{"compound": "hydroxylated monoclinic HfO2(-111) surface with 2.3 terminal and 2.3 bridging OH groups per nm²", "system": "full inhibitor layer of butanethiol (bound by BuSH + OH* → C4H9S* + H2O), in-plane cell area 1.31 nm², areal density of 3.8 molecules/nm²", "method": "r2SCAN+rVV10", "remark": "the full layer is unfavourable at 200 °C and 100 Pa", "highest occupied level of the slab (relative to vacuum) [eV]": -5.59, "lowest unoccupied level of the slab (relative to vacuum) [eV]": -1.86}
{"compound": "Si0.5Ge0.5(100) with OH on the Si end and H on the Ge end of each dimer, placed on alternate sides of the row", "system": "full inhibitor layer of (dimethylamino)trimethylsilane (bound by SiMe3(NMe2) + H* → SiC3H9* + C2H7N), in-plane cell area 1.22 nm², areal density of 3.3 molecules/nm²", "method": "r2SCAN+rVV10", "highest occupied level of the slab (relative to vacuum) [eV]": -4.34, "lowest unoccupied level of the slab (relative to vacuum) [eV]": -2.84}